BEEF-vdW on rev-vdW-DF2 geometries gives an ordered monolayer of the sulfonic acid C18H38O3S (R-SO3H → RSO3* + H*, R = octadecyl, H* on a surface anion) on clean (0001) facet of α-phase Al2O3 (remark: this kind of calculation missed its lab check) a packing density with the lowest energy per molecule (out of 2.56, 3.41 and 5.11) of 3.41 molecules/nm². BEEF-vdW on rev-vdW-DF2 geometries predicts that an ordered monolayer of the carboxylic acid C3H6O2 (R-COOH → RCOO* + ½ H2, R = ethyl) on clean Cu(111) (remark: this kind of calculation missed its lab check) has a packing density with the lowest energy per molecule (out of 3.64, 4.55 and 5.21) of 4.55 molecules/nm². rev-vdW-DF2 predicts that an ordered monolayer of the carboxylic acid C13H23F3O2 (R-COOH → RCOO* + ½ H2, R = 12,12,12-trifluorododecyl) on bare Mo(110) (remark: this kind of calculation missed its lab check; at one density or more, a carboxylate has bent over, and binds through its carbon too) has a packing density with the lowest energy per molecule (out of 3.58, 4.09 and 4.77) of 3.58 molecules/nm². rev-vdW-DF2 gives an ordered monolayer of the thiol C11H24OS (R-SH → RS* + H*, R = 11-hydroxyundecyl, H* on a surface anion) on clean monoclinic HfO2(-111) (remark: this kind of calculation missed its lab check; at one density or more, protons moved, so the layer isn't quite the equation's product) a packing density with the lowest energy per molecule (out of 2.29 and 4.58) of 2.29 molecules/nm².